First-principles data

baghdadite (Ca3ZrSi2O9), H_i center, at the allowed chemical potentials that minimize its formation energy by r2SCAN with HSE06 band edges -> ΔHf (EF = E_VBM + Eg/2) 1.05 eV